Computed values

| compound | space group | system | method | remark | result |
|---|---|---|---|---|---|
| gaseous BCpCl2 | - | - | PBE0-D3(BJ) | - | shortest B-C distance, centre to ligand 1.575 Å; longest B–C distance from central atom to ligand 3.355 Å; shortest B-Cl distance, centre to ligand 1.744 Å; longest B–Cl distance from central atom to ligand 1.754 Å; q_IAO of the central B 0.23 e; q_Bader(B), central atom 2.01 e |
| fluorinated (0001)-oriented alpha-phase Al2O3, fluorine areal density 10.2×10¹⁴ cm⁻² | - | reaction Al* + F* + SiBr4(g) → AlBr* + SiFBr3(g) at a top Al atom (originally bonded to 3 F and 3 O), rebuilt surface structure, A_cell = 1.37 nm² | RPBE//r2SCAN+rVV10 | not checked against measurements; the starting site has a lower form; the surface has many rebuilt forms, and lower ones may exist | reaction energy for uptake of the ligand -0.12 eV |
| cubic silicon | Fd-3m, No. 227 | 90-degree Shockley partial, Burgers vector 1/6⟨112⟩, line along ⟨110⟩, glide plane (111), core structure: glide set, with the double-period reconstruction, dipole array with cores 19 Å apart | HSE06 on r2SCAN geometries | this method missed its lab check; may be wrong, to judge by measurements | energy of the highest occupied state above the bulk valence band maximum, for a bulk band gap of 1.15 eV 0.09 eV; energy of the lowest empty state with respect to the top of the bulk valence band, at a bulk energy gap of 1.15 eV 0.97 eV |
| low-cristobalite SiO2 (101) facet terminated by single silanols at 4.9/nm² | - | C atom (in C16H36MgN4; bonded to 3 H and C; C-C 1.52 Å; one of 8 alike) of reacted bis(N,N'-diisopropylacetamidinato)magnesium (turned into C16H36MgN4 (with H2 from the slab, on O)), adsorbed at an areal density of 0.61/nm² | r2SCAN+rVV10 | other products may be lower | d_C-H 1.09 Å; z − z(top heavy atom of the adsorbate-free surface) 1.4 Å |